Q: What does PBEsol+DMFT give for Mn6AlGe (space group P-6m2, hexagonal) (remark: not the ground state)?
A: The largest lasting moment of a d shell in the paramagnet is 3.098 μB and the largest instantaneous moment of a d shell is 3.375 μB.

Task: estimate the rMS-RPBEl result for HfZrNb2Ga2 (space group P4/nmm, tetragonal) (remark: doubtful: it includes the strain energy of another functional's geometry).
Answer: energy relative to the P4/mmm order 0.449 meV/atom

Task: estimate the MN12-SX result for Hf3Au (space group P4/mmm, tetragonal).
Answer: computed band gap 0.00 eV

Task: estimate the r2SCAN result for xenon (space group Im-3m, cubic) (external pressure of 1.5 GPa).
Answer: computed smallest direct gap 6.993 eV
Experiment gives Xe (solid, Fm-3m) at ambient pressure a band gap of 9.28 eV (exciton absorption spectrum).

Q: What does rev-vdW-DF2 give for bismuth(I) iodide (space group Pm-3m, cubic)?
A: The density of states within about 0.2 eV of the Fermi level is 0.865 states/eV per atom, the mean Fermi velocity is 7.463 10⁵ m/s and the energy relative to the C2/m structure is 488.5 meV/atom.

Task: estimate the HSE06 result for In4Al2PSb5 (space group P3m1, trigonal) (remark: doubtful: it includes the strain energy of another functional's geometry).
Answer: energy of formation -0.20 eV/atom

Q: What does rVV10 give for C10H8BrN3O2 (space group P2_1/m, monoclinic) (biaxial ε∥ = +1%, (001) plane) (remark: doubtful: the k-points may have missed a band edge, or a crossing of bands)?
A: The hole mass (harmonic mean over directions) is 4.868 m_e.

Q: What does rMS-RPBEl give for GeOTe (space group P2_1/m, monoclinic)?
A: The density of states within about 0.2 eV of the Fermi level is 0.313 states/eV per atom.